Task: estimate the detailed balance with unit sticking on rev-vdW-DF2 result for the (CH3)2NNH2 adsorbate on Cu(111) (remark: this method missed its lab check on binding energies).
Answer: log₁₀ of the desorption rate coefficient in s⁻¹ at 200 °C 8.6, log₁₀ of the desorption rate coefficient in s⁻¹ at 300 °C 10.1 and log₁₀ of the desorption rate coefficient in s⁻¹ at 400 °C 11.1

Q: What does detailed balance with unit sticking on RPBE//rev-vdW-DF2 give for adsorbed TiF4 on N/Ti-terminated TiN(100) (remark: the same calculation in rev-vdW-DF2 missed its lab check on binding energies)?
A: The log₁₀ of the desorption rate coefficient in s⁻¹ at 200 °C is 1.1, the log₁₀ of the desorption rate coefficient in s⁻¹ at 300 °C is 4.0 and the log₁₀ of the desorption rate coefficient in s⁻¹ at 400 °C is 6.0.